tetragonal Nb₈Pb (I4/mmm, #139) / HSE / density of electronic states g(E) within roughly 0.4 eV on either side of the Fermi level: 0.819 states/eV per atom
hexagonal Ta₃AlB₈ (P6/mmm, #191), chlorine-for-boron substitution (Cl(B)) (site 1 of 2), 4.17% Cl substitution / r²SCAN / density of electronic states g(E) within roughly 0.4 eV on either side of the Fermi level: 0.196 states/eV per atom